r2SCAN run on half-Heusler magnesium silver antimonide (100) surface finished: energy of adsorption of H2O (r²SCAN meta-GGA) = -0.81 eV, energy of adsorption of NH3 (r²SCAN meta-GGA) = -0.97 eV, E_ads(H2O) − E_ads(NH3) (r2SCAN) = 0.158 eV
r2SCAN run on CuZn2AlS4 (I-42m), (101) surface finished: energy of adsorption of H2O (r²SCAN meta-GGA) = -1.06 eV
r2SCAN run on HfNi15Sn4 (115) surface (P4/mmm) finished: energy of adsorption of H2O (r²SCAN meta-GGA) = -1.01 eV, energy of adsorption of NH3 (r²SCAN meta-GGA) = -1.25 eV, E_ads(H2O) − E_ads(NH3) (r2SCAN) = 0.233 eV
r2SCAN run on ErCo3Ni2 (P6/mmm), (10-10) surface finished: energy of adsorption of H2O (r²SCAN meta-GGA) = -0.86 eV, energy of adsorption of NH3 (r²SCAN meta-GGA) = -0.93 eV, E_ads(H2O) − E_ads(NH3) (r2SCAN) = 0.070 eV
r2SCAN run on epsilon-Cu3Sn (Cmcm), (010) surface finished: energy of adsorption of H2O (r²SCAN meta-GGA) = -0.29 eV, energy of adsorption of NH3 (r²SCAN meta-GGA) = -0.52 eV, E_ads(H2O) − E_ads(NH3) (r2SCAN) = 0.236 eV
r2SCAN run on ZrCoCd (010) surface (Cmcm) finished: energy of adsorption of H2O (r²SCAN meta-GGA) = -0.43 eV, energy of adsorption of NH3 (r²SCAN meta-GGA) = -0.59 eV, E_ads(H2O) − E_ads(NH3) (r2SCAN) = 0.168 eV
r2SCAN run on Co2NiSi2 (010) surface (Pmma) finished: energy of adsorption of H2O (r²SCAN meta-GGA) = -0.79 eV
r2SCAN run on Ni21Sn2B6 (111) surface (Fm-3m) finished: energy of adsorption of H2O (r²SCAN meta-GGA) = -0.69 eV
r2SCAN run on Ru3Os (0001) surface (P63/mmc) finished: energy of adsorption of H2O (r²SCAN meta-GGA) = -0.61 eV, energy of adsorption of NH3 (r²SCAN meta-GGA) = -1.12 eV, E_ads(H2O) − E_ads(NH3) (r2SCAN) = 0.511 eV
r2SCAN run on ErCu4Be (0001) surface (P-6m2), slab: large finished: energy of adsorption of H2O (r²SCAN meta-GGA) = -0.98 eV, energy of adsorption of NH3 (r²SCAN meta-GGA) = -1.17 eV, E_ads(H2O) − E_ads(NH3) (r2SCAN) = 0.19 eV
r2SCAN run on Li2ZnSnO4 (100) surface (I-4m2) finished: energy of adsorption of H2O (r²SCAN meta-GGA) = -0.74 eV
r2SCAN run on CuAg9 (C2/m), slab: large finished: energy of adsorption of H2O (r²SCAN meta-GGA) = -0.30 eV, energy of adsorption of NH3 (r²SCAN meta-GGA) = -0.59 eV, E_ads(H2O) − E_ads(NH3) (r2SCAN) = 0.293 eV